Computed values

Q: What does r2SCAN+rVV10 give for C$_{16}$H$_{30}$CrO$_{4}$P$_{2}$ (#2)?
A: The C24 is -1.3 GPa, the C25 is -0.2 GPa, the C26 is -0.8 GPa, the C34 is -1.3 GPa, the C35 is 4.4 GPa and the C36 is 4.2 GPa.

Q: What does r2SCAN+rVV10 give for Ba2Ca2Bi2S (I4/mmm)?
A: The VB1–VB2 splitting is 0.00 eV.

Task: estimate the r2SCAN result for PdAu3In3Sn3 (P3m1).
Answer: mean net atomic charge of Pd from Bader analysis -0.73 e, mean net atomic charge of Au from Bader analysis -0.91 e, mean net atomic charge of In from Bader analysis 0.60 e and mean net atomic charge of Sn from Bader analysis 0.55 e

Task: estimate the HSE06 result for C$_{16}$H$_{12}$N$_{8}$S$_{2}$ (#2).
Answer: theoretical smallest valence-to-conduction band separation at the same k-point 2.82 eV and theoretical E$_{g}$^SOC 2.78 eV